{"compound": "Zn3HgS4", "space_group": "P-43m", "method": "WC", "remark": "doubtful: it includes the strain energy of another functional's geometry", "formation energy [eV per atom]": -0.64}
{"compound": "tetragonal AgAsFe", "space_group": "P4/nmm, tetragonal", "method": "PBEsol", "remark": "doubtful: it includes the strain energy of another functional's geometry", "formation energy [eV per atom]": -0.03}
{"compound": "In2GaAlO6", "space_group": "Cm", "method": "SevenNet-0 (machine-learned potential)", "formation energy [eV per atom]": -1.92}
{"compound": "monoclinic BeMgO₂", "space_group": "Cm, monoclinic", "method": "PBE+D3(BJ)", "remark": "doubtful: it includes the strain energy of another functional's geometry", "formation energy [eV per atom]": -2.59}
{"compound": "Zr2TiS3Se3", "space_group": "R3", "system": "sheet, 1 layer", "method": "LDA", "remark": "doubtful: it includes the strain energy of another functional's geometry", "formation energy [eV per atom]": -1.45}
{"compound": "rhombohedral Al₂GaInO₆", "space_group": "R3, rhombohedral", "method": "PBEsol+D3(BJ)", "remark": "doubtful: it includes the strain energy of another functional's geometry", "formation energy [eV per atom]": -2.47}
{"compound": "L10 HgPd", "method": "PBEsol", "remark": "doubtful: it includes the strain energy of another functional's geometry", "formation energy [eV per atom]": -0.25, "experimental value": "formation enthalpy -11.3 kcal/mol"}
{"compound": "LaY", "space_group": "P-6m2", "method": "vdW-DF-C09", "remark": "doubtful: it includes the strain energy of another functional's geometry", "formation energy [eV per atom]": 0.05}
{"compound": "tetragonal AsK₄Mg₄Sb₃", "space_group": "I4mm, tetragonal", "method": "PBEsol", "formation energy [eV per atom]": -0.61}
{"compound": "Heusler LiNi₂Sn", "method": "PBE", "formation energy [eV per atom]": -0.26}
{"compound": "orthorhombic Al₂AsIn₂P₂Sb", "space_group": "Pmm2, orthorhombic", "method": "PW91", "remark": "doubtful: it includes the strain energy of another functional's geometry", "formation energy [eV per atom]": -0.32}
{"compound": "spinel MnO₄Ti₂", "method": "PBEsol", "formation energy [eV per atom]": -2.56}
{"compound": "Y2Al4InGaN8", "space_group": "C2/m", "method": "PET-OMat-S (machine-learned potential)", "formation energy [eV per atom]": -0.88}
{"compound": "monoclinic S₄SeTa₂", "space_group": "C2/m, monoclinic", "method": "MACE-MPA-0 (machine-learned potential)", "remark": "doubtful: it includes the strain energy of another functional's geometry", "formation energy [eV per atom]": -0.73}
{"compound": "monoclinic Ag₂InSn", "space_group": "P2₁/m, monoclinic", "method": "r2SCAN", "remark": "doubtful: it includes the strain energy of another functional's geometry", "formation energy [eV per atom]": 0.08}
{"compound": "CsGaS₂-mC16", "method": "MACE-MPA-0 (machine-learned potential)", "formation energy [eV per atom]": -1.08}